Computed values

| Crystal | Space group | System | Theory | Remark | Electronic density of states near the Fermi level (within about 0.2 eV) [states/eV per atom] | Spin polarisation near the Fermi level [%] |
|---|---|---|---|---|---|---|
| FeMnO6Sr2 | Fm-3m | under 2.5 GPa pressure | GGA-PBEsol | doubtful | 0.317 | 44.16 |